Within HSE12s, a (100) slab of AlZn₂SrSi (No. 107) (4.2 Å thin film) (remark: doubtful: it includes the strain energy of another functional's geometry) is found to have a surface energy σ of 0.93 J/m^2. Se substituting for Zn in Ag2ZnSiO4 (Pc) (1 in 4) was studied in DFT (PBEsol), where its substitution energy E_sub equals 3.33 eV. BiFeBa₂O₆ (No. 225) was studied in MACE-MPA-0 (machine-learned potential) (remark: not the ground state; without LO-TO splitting), where its highest phonon wavenumber at q = 0 (without LO–TO splitting) equals 614 cm-1. Neutral Cdᵢ in sodalite-type Al₆Cd₄O₁₂Te (periodic cell with 46 atoms) was studied in DD-r²SCANH (remark: doubtful), where its calculated widest band gap in the vicinity of the Fermi level equals 2.926 eV. Within WC, a (110) slab of Cu₂RuY₈ (No. 12) (9.6 Å thin film) is found to have a calculated VBM–CBM gap of 0.00 eV. Mn2CoGe (F-43m) was studied in r2SCAN meta-GGA (remark: doubtful: a reported test of magnetic order or of stability may not show what is said of it), where its largest single-site spin moment (m_max) equals 3.778 Bohr magnetons. Sn_Mg (next to 3 Ni and 5 Rh) in NiRh₃Mg₄ (No. 166) (substituted fraction x = 1/16) was studied in N12, where its density of states N(E) averaged over approximately EF ± 0.4 eV equals 0.504 states/eV per atom. A (110) slab of TaCs₂Br₆ (No. 225) (15.1 Å thin film) was studied in HSE12s, where its calculated VBM–CBM gap equals 0.00 eV. Within HSE06 hybrid DFT, ordered Zr₀.₅Ti₀.₅MoC₂ (No. 2) is found to have a density of states N(E) averaged over approximately EF ± 0.4 eV of 0.242 states/eV per atom. A (100) slab of In₃Mg₂Ca₃ (No. 71) (11.7 Å thin film) was studied in DFT (PBEsol), where its density of states N(E) averaged over approximately EF ± 0.2 eV equals 0.611 states/eV per atom. Within r²SCAN+SOC, neutral V_Zn (site 4 of 4) in ordered Sr₀.₂₅Ca₀.₇₅Zn₂ (No. 156) (periodic cell with 36 atoms) is found to have a density of states N(E) averaged over approximately EF ± 0.4 eV of 0.450 states/eV per atom. Re_Hg in cinnabar (HgS) (substituted fraction x = 1/12) was studied in vdW-DF-cx, where its calculated HOMO-LUMO gap equals 0.000 eV. Within HSE06 hybrid DFT, ZnAgPdBa (No. 160) is found to have a density of states N(E) averaged over approximately EF ± 0.2 eV of 0.351 states/eV per atom and a mean carrier speed at the Fermi energy of 6.763 10⁵ m/s. Hf_Ba (4-fold site) in palmierite-type Nb₂Ba₃O₈ (substituted fraction x = 1/6) was studied in DFT (PBEsol) (remark: doubtful: the moment doesn't fit the electron count, so bands are partly filled on this k-mesh), where its calculated widest band gap in the vicinity of the Fermi level equals 3.225 eV and its calculated HOMO-LUMO gap equals 0.000 eV. A (110) slab of AlPdZr₂ (No. 123) (8.5 Å thin film) was studied in DFT-LDA (remark: doubtful: it includes the strain energy of another functional's geometry), where its surface energy σ equals 1.97 J/m^2. Within r2SCAN meta-GGA, a (110) slab of ZnCa₄Sr₃ (No. 123) (8.2 Å thin film) is found to have a surface energy σ of 0.44 J/m^2.